Calculated properties

compound	space group	system	method	remark	result	observed
GaP	R-3m, #166	-	PW91	-	total energy per atom referenced to the wurtzite (B4) structure 117.2 meV per atom	-
Ta3VO10	Pm	at 9 GPa	LDA	-	harmonic mean of the directional hole effective masses 2.101 m_0	-
LiAg<sub>7</sub>O<sub>4</sub>	C2/m, #12	+3% equibiaxial strain in (100)	PBEsol	-	unit-cell parameter a 6.056 Å; unit cell dimension b 6.999 Å; length of lattice vector c 9.409 Å; crystallographic density D<sub>x</sub> 6.879 g/cc; mean nearest-neighbor separation 1.984 Å; minimum distance from Ag to its nearest neighbors 2.035 Å	-
LaSc<sub>3</sub>N<sub>4</sub>	Pm-3m, #221	Imma-ordered, unlike-pair fraction 50%	PET-OMAD-S (machine-learned potential)	-	energy relative to the Cmmm ordering 135.1 meV per atom	-
Ti<sub>3</sub>Mo<sub>3</sub>Co<sub>7</sub>	R3m, #160	-	MACE-MPA-0 (machine-learned potential)	without LO-TO splitting	ω<sub>max</sub>(Γ) 291 cm-1	-
La<sub>2</sub>CoAlO<sub>6</sub>	P4/mmm, #123	under an applied pressure of 4 GPa	PBEsol	doubtful	DOS near E<sub>F</sub> (about ±0.2 eV) 0.259 states/eV per atom	-
ordered CdSe<sub>0.5</sub>S<sub>0.5</sub>	P-4m2, #115	-	PBE	-	harmonic mean of the directional hole effective masses 0.221 m_0	-
Mg<sub>4</sub>Zn<sub>3</sub>O<sub>7</sub>	C2/m, #12	C2/m-ordered, unlike-pair fraction 43%	PBEsol	-	computed smallest direct gap 2.943 eV	-
ordered SnSe<sub>0.5</sub>Te<sub>0.5</sub>	Amm2, #38	-1.5% equibiaxial strain in (001)	rev-vdW-DF2	-	first-shell Te bond distance (max.) 3.078 Å; relative change in the (001) interplanar spacing 0.315 %	-
AlB<sub>3</sub>N<sub>3</sub>P	Pmm2, #25	under an applied pressure of 1.5 GPa	r2SCAN	-	computed VBM–CBM gap 1.57 eV	-
HfSiO<sub>4</sub>	Fmmm, #69	+1.2% equibiaxial strain in (100)	PBEsol	-	unit-cell parameter a 5.494 Å; unit cell dimension b 13.69 Å; length of lattice vector c 15.14 Å; crystallographic density D<sub>x</sub> 3.156 g/cc; mean nearest-neighbor separation 1.726 Å; minimum distance from Hf to its nearest neighbors 1.910 Å	unstrained HfSiO4 (tetragonal, I41/amd): density 7 g/cm³ (298 K)
Ga<sub>2</sub>NP	P3m1, #156	ε_[11-20] = -1.5%, uniaxial	PBE	-	mean strain normal to the load axis 0.352 %	-